{"formula": "orthorhombic NbTa2Ru3", "sg": "Cmmm, No. 65", "xc": "r2SCAN", "remark": "doubtful: the cell and its end members may not have kept one structure", "mixing energy relative to NbTa5 and NbRu5 in the Cmmm structure [meV/atom]": -215.2}